clean W(110), surface W atom (bonded to H and 10 W, and to C and Pt of the adsorbate; 0.1 Å above the adsorbate-free surface's top heavy atom) beside intact adsorbed Pt(MeCp)Me3, surface coverage 0.88 nm⁻² by r²SCAN+rVV10 (remark: partly dissociated, with a bond stretched by over 18%; at best metastable, as a reacted form is lower) => r(W-H) 1.99 Å, shortest W-W bond distance 2.73 Å, maximum W–W bond length 3.28 Å, W–C bond length to the adsorbate 2.45 Å, W–Pt bond length to the adsorbate 2.64 Å